Simulation summary

[r2SCAN+rVV10] (C3AsN3F8)3(C3AsN3IF7) (P1), (10-1) surface: surface energy = 0.11 J/m²
[r2SCAN+rVV10] (10-11) rhombohedral Cd4TeS7 surface (R3): surface energy = 0.43 J/m²
[DFT-PBEsol] (21-30) hexagonal KLaO4C surface (P-6m2): surface energy = 0.51 J/m²
[DFT-r2SCAN] (151) orthorhombic Pd5TiMg4 surface (Cmmm): surface energy = 1.29 J/m²